Computed values

Formula, Space group, Theory, Remark, ΔE_mix vs. I4̄m2 MgHg₄S₄Te and I4̄m2 MgHg₄Se₄Te [meV per atom]
ordered Mg₀.₂Hg₀.₈Se₀.₄S₀.₄Te₀.₂, #5, MS1, doubtful: it includes the strain energy of another functional's geometry, -11.92